Simulation summary

Compound & Space group & Theory & Result & experimental value \\
\hline
Eu7O7Br4 & R3m & PBE & formation energy -2.71 eV/atom & - \\
Zn2SiO4 & R-3 & r²SCAN & electronic permittivity by r2SCAN 2.97 & - \\
LaZnGe$_2$ & Cmcm & r²SCAN & magnetic moment 0.00 μB/atom & - \\
chromium tetrafluoride (CrF$_4$) & P2$_1$/c & r2SCAN+U & density 3.49 g/cm³ & CrF4 (amorphous): density 2.89 g/cm³ \\